Calculated properties

Q: What does a mean-field microkinetic model on RPBE//rev-vdW-DF2 (worse than guessing on published processes) give for Ru deposited on Ru(0001) by thermal ALD with sequential pulses of Ru(C₆H₆)(tmm) and HCHO (doses: 10 Pa for 2 s then 100 Pa for 10 s, with 5 s purges, tmm: trimethylenemethane) (remark: this model missed its lab check; the model has no sink for the precursor's carbon, so any that stays limits growth; no growth of Ru, with solid C favoured; that may be false, as this functional puts deposition too far uphill)?
A: The net Ru growth per cycle (100 °C) is 0.00 atoms/nm², the net Ru growth per cycle (300 °C) is 0.00 atoms/nm² and the net Ru growth per cycle (400 °C) is 0.00 atoms/nm².